[DFT (r2SCAN)] monoclinic Na5H4F (C2/m, monoclinic): m_e* = 0.56 m_e
[HSE06+D3(BJ)] monoclinic Ga6Te4SeS (Cm, monoclinic), two-dimensional crystal, 1-layer slab: m_e* = 0.37 m_e
[DFT (LDA)] InGaSe2 (Pmma), sheet, 1 layer: m_e* = 0.15 m_e
[PBEsol+D3] tetragonal MgZn2Se3 (I-4m2, tetragonal): m_e* = 0.12 m_e
[DFT (PBEsol)] KZrSe2F (P21/m) (remark: doubtful): m_e* = 0.70 m_e
[HISS] SnGeSe3 (P21/c), sheet, 2 layers: m_e* = 1.23 m_e
[hybrid DFT (HSE06)] In4P2AsSb (P3m1) (remark: doubtful: the gap is so narrow that the bands may be inverted): m_e* = 0.04 m_e
[hybrid DFT (HSE06)] rhombohedral Ag3TaSSe3 (R3m, rhombohedral): m_e* = 0.60 m_e
[DFT (LDA)] orthorhombic TiGe2O6 (C222, orthorhombic): m_e* = 1.68 m_e
[HSE06+D3(BJ)] ZrS2Br2 (P-1), sheet, 1 layer: m_e* = 2.86 m_e
[TM] monoclinic BaCaAuO2Cl (P2/m, monoclinic): m_e* = 0.65 m_e
[r2SCAN+D3(BJ)+SOC] monoclinic Cu2HgSiSSe3 (Cm, monoclinic): m_e* = 0.09 m_e
[r2SCAN+rVV10] monoclinic Na3CrSiCO7 (P2_1/m, monoclinic): m_e* = 2.82 m_e
[DFT (LDA)] monoclinic Ge4SSe3 (P2_1/m, monoclinic), two-dimensional crystal, layer count 2: m_e* = 0.18 m_e
[r2SCAN+rVV10] hexagonal MoTe2 (P-6m2, hexagonal), two-dimensional crystal, 1-layer slab: m_e* = 0.52 m_e
[DFT (r2SCAN)] monoclinic Pt2IBr2Cl3 (Cc, monoclinic): m_e* = 0.68 m_e